DFT results

| compound | case | functional | remark | result |
|---|---|---|---|---|
| amorphous multicomponent oxide with In, Ga and Zn cations in a mole ratio of 3:1:1 | interstitial H (charge 0; as H on metal; nearest metals In at 1.9 Å, Ga at 2.0 Å, Zn at 2.4 Å, In at 3.5 Å and Zn at 3.6 Å) | HSE06 | not checked against measurements; a learned potential made the glass; the structure isn't a minimum in HSE06 | formation energy of this charge state above the mean of its two neighbours, positive if never stable, hydride only at -1 2.31 eV |
| amorphous In-Ga oxide (In:Ga = 1:5) | interstitial H (charge 0; as a hydroxyl; nearest metals Ga at 2.1 Å, Ga at 2.4 Å, In at 2.7 Å, Ga at 2.7 Å and Ga at 3.3 Å) | HSE06 | not checked against measurements; a learned potential made the glass | formation energy of this charge state above the mean of its two neighbours, positive if never stable, hydride only at -1 0.74 eV |
| InGaZnO4 in a low-density amorphous state at 4.75 g/cm³ | O vacancy holding two H (charge +1; as two H on metals; the missing O was bonded to 1 In and 3 Zn; nearest metals Zn at 1.8 Å, In at 2.0 Å, Zn at 2.1 Å, Zn at 3.0 Å and Zn at 3.1 Å) | HSE06 | not checked against measurements; a learned potential made the glass; the structure isn't a minimum in HSE06 | energy relative to the average of the states with one more and one fewer electron (positive means this form is never stable) 2.27 eV |
| amorphous multicomponent oxide with In, Ga and Zn cations in a mole ratio of 1:3:2 | O vacancy holding one H (charge 0; as H on metal; the missing O was bonded to 2 Ga and 1 Zn; nearest metals Ga at 2.0 Å, Zn at 2.0 Å, Ga at 2.1 Å, Ga at 3.4 Å and Zn at 3.9 Å) | HSE06 | not checked against measurements; a learned potential made the glass | energy relative to the average of the states with one more and one fewer electron (positive means this form is never stable) 0.49 eV |